{"formula": "SnGeSb4Te8", "sg": "C2/m", "case": "sheet, 1 layer", "xc": "HSE06@PBE", "ionization potential (IP) [eV]": 4.9}
{"formula": "o-HfO₂", "sg": "Pca2₁", "case": "(100) face, 10.4 Å thick film", "xc": "PBE", "ionization potential (IP) [eV]": 7.2}